DFT-PBE run on Cs₃NaF₄ in Pm-3m finished: average electron effective mass = 0.53 m_0
DFT-PBEsol run on LuBSe₃ in R-3c (remark: doubtful) finished: average electron effective mass = 0.55 m_0
rev-vdW-DF2 run on AlB₂N₂P in I-4m2 finished: average electron effective mass = 0.36 m_0
DFT-PBEsol run on KS₃Br in R3m (remark: doubtful) finished: average electron effective mass = 2.17 m_0
DFT-PBE run on rock-salt NaCl finished: average electron effective mass = 0.40 m_0
DFT-PBEsol run on β-sodium azide finished: average electron effective mass = 1.48 m_0
DFT (LDA) run on LiBiSe2 in R-3m finished: average electron effective mass = 0.17 m_0
DFT-PBE run on cesium silver antimony chloride double perovskite, at 2 GPa finished: average electron effective mass = 0.36 m_0
DFT-PBE run on BeZnS2 in P-4m2, -3.6% uniaxial strain along [001], other dimensions held finished: average electron effective mass = 0.52 m_0
PBE+D4 run on cubic cadmium telluride in F-43m finished: average electron effective mass = 0.06 m_0 [lab value: electron mass 0.096 m_e (cubic)]
DFT (LDA) run on half-Heusler NbFeBi in F-43m finished: average electron effective mass = 0.32 m_0
PBE+D3 run on c-boron nitride, +2% biaxial strain parallel to (110) finished: average electron effective mass = 0.39 m_0
DFT-PBEsol run on Sr₂ZnN₂ in I4/mmm (remark: doubtful) finished: average electron effective mass = 0.34 m_0
DFT-r2SCAN run on B1 zinc(II) oxide, at 6 GPa finished: average electron effective mass = 0.22 m_0 [lab value: ZnO (P63mc) at ambient pressure: electron mass 0.28 m_e (density-of-states)]
DFT-PBE run on 3R-copper scandium oxide finished: average electron effective mass = 0.70 m_0
DFT-PBEsol run on KLiTe in P4/nmm, at 2 GPa finished: average electron effective mass = 0.24 m_0
DFT-PBE run on Ca2ZnN2 in I4/mmm finished: average electron effective mass = 1.23 m_0
DFT (LDA) run on TiSi₃C₄ in P-4m2, +1% biaxial strain parallel to (001) finished: average electron effective mass = 0.39 m_0
DFT (LDA) run on PbFCl-type BaFI finished: average electron effective mass = 0.44 m_0
DFT-PBEsol run on GaAl₂N₃ in I4/mmm, +3% axial strain along [100] at fixed cross-section (remark: doubtful) finished: average electron effective mass = 0.35 m_0
GFN1-xTB (tight binding) run on c-boron phosphide, at 5 GPa finished: average electron effective mass = 0.51 m_0 [lab value: BP (zincblende, F-43m) at ambient pressure: electron mass 0.67 m_e (300 K)]
LDA (VWN) run on BaAlGeH in P3m1 finished: average electron effective mass = 0.25 m_0
DFT-PBEsol run on tetragonal barium molybdate, at 6 GPa (remark: doubtful) finished: average electron effective mass = 1.78 m_0
mBJ run on sphalerite zinc(II) selenide, +2.25% biaxial strain parallel to (001) finished: average electron effective mass = 0.19 m_0 [lab value: unstrained ZnSe (F-43m): electron mass 0.16 m_e (zone-centre band edge, estimated for 0 K)]
PBE+D3(BJ) run on boron arsenate in I-4, at the lattice parameters of BPO₄ finished: average electron effective mass = 0.66 m_0
DFT (LDA) run on InAl2N3 in I-4m2 finished: average electron effective mass = 0.22 m_0
DFT-PBEsol run on calcite-type scandium borate in R-3c, at 3 GPa finished: average electron effective mass = 1.37 m_0
mBJ run on Cd₂ZnSe₃ in I-4m2 finished: average electron effective mass = 0.18 m_0
PW91 run on CdMgSSe in R3m finished: average electron effective mass = 0.16 m_0
TASK run on zinc-blende ZnS, [001] axis strained uniaxially by -3% finished: average electron effective mass = 0.24 m_0 [lab value: unstrained ZnS (zincblende, F-43m): electron mass 0.34 m_e (average mass at zone centre)]
GLLB-SC run on InAl2BN4 in P-42m, +1% uniaxial strain along [001] finished: average electron effective mass = 0.28 m_0
DFT-PBEsol run on HfPtSi in F-43m finished: average electron effective mass = 1.05 m_0